formula & symmetry & functional & remark & result \\
\hline
ZnPd2Ca6 & P-62m & DFT-PBEsol & - & magnetization M 0.00 Bohr magnetons per atom \\
ordered K0.5Na0.5BeN & Aea2 & DFT-r2SCAN & - & magnetization M 0.00 Bohr magnetons per atom \\
Co4RbO8 & P-1 & DFT-r2SCAN & the magnetic order is undecided & maximum local moment m_max 0.80 Bohr magnetons; magnetisation μ0M 0.01 T; unsigned degree of spin polarisation at EF 55 %; E(lowest non-FM order) − E(FM) -5 meV per magnetic atom \\
InAlF6 & R-3 & DFT-r2SCAN & - & formation energy from the elements -3.34 eV per atom \\